rSCAN gives a nanosheet of Nb4Se5S3 (remark: doubtful: it includes the strain energy of another functional's geometry) a mixing enthalpy ΔH_mix with respect to NbS2 and NbSe2 in the same 2D structure of -9.587 meV atom⁻¹.